compound  space group  case  method  computed band gap [eV]
Al$_4$MgSr  P6/mmm, no. 191  -  HSEsol  0.00
(110) CrCoO$_4$ surface  Cmcm, no. 63  slab thickness = 8.9 Å  HSE06  2.39
Ni$_4$PtLa  Cmmm, no. 65  -  PBEsol  0.00
CrIr5  P-62m  (10-10) surface, 4.1 Å film  HSE06  0.00
GdP  -  (001) film, about 8 Å thick, with Zr for the outermost Gd  PBEsol  0.00
(110) Pt$_8$Ru surface  I4/mmm, no. 139  slab thickness = 17.6 Å  vdW-DF-cx  0.00
Ag4SiGeS6  P21  -  HSE06  2.30
V$_2$NiF$_{12}$  P$\bar{1}$, no. 2  -  HISS  4.03
In$_2$Ti$_6$N  -  (111)-cut slab, ca. 10 Å thick, in the ordered crystal's own setting  LDA  0.00
(11$\bar{2}$0) Al$_4$PAs$_3$ surface  P3m1, no. 156  slab thickness = 9.9 Å  HISS  2.61
SnGaCuSiO$_6$  R3, no. 146  -  HSE06  1.53
VTiO$_4$  Pmma, no. 51  -  r2SCAN+D3(BJ)-ATM  0.00
Pt3Pd2Zn4  P-3m1  -  HISS  0.00
(11$\bar{2}$0) Sc$_2$MgN surface  P6$_3$/mmc, no. 194  slab thickness = 8.0 Å  HSE06  0.00
BiIn$_3$Te  P2$_1$/m, no. 11  -  HSE06  0.00
TcK$_2$Cl$_6$  -  (111)-cut slab, ~11 Å thick, outermost K replaced by Rb  HSE06  0.00